Computed values

| Compound | System | Functional | Remark | Result |
|---|---|---|---|---|
| clean (0001) face of Al2O3 in the alpha phase | surface Al atom (bonded to 3 O, and to C of the adsorbate; 0.4 Å above the adsorbate-free surface's top heavy atom; one of 2 alike) beside intact adsorbed AlMe2Cl, adsorbed at an areal density of 0.73/nm² | r2SCAN ΔSCF on r2SCAN+rVV10 geometries | its lab check passed, but had no case like this | Al 2p3/2 binding energy shift relative to the substrate peak 0.24 eV; Al 2p3/2 initial-state shift vs. the substrate line -0.01 eV; core-hole screening contribution to the Al 2p3/2 BE shift relative to the substrate signal 0.25 eV |
| AlN(0001) with 3/4 ML of F (1 ML = one per top-layer Al atom) | surface Al atom (bonded to 3 N and F; 1.8 Å below the adsorbate-free surface's top heavy atom; Al-N 1.86 to 1.92 Å, Al-F 1.92 Å; one of 2 alike) beside reacted HCl (split into Cl (on Al) and H (on F)), adsorbed at an areal density of 1.00/nm² | HSE06 ΔSCF on r2SCAN+rVV10 geometries | its lab check passed, but had no case like this; the slab has an unscreened polarization field; the slab's own field lowers the top's lines by roughly 0.55 eV against the substrate's; other products may be lower | Al 2p3/2 binding energy shift relative to the substrate peak 0.94 eV |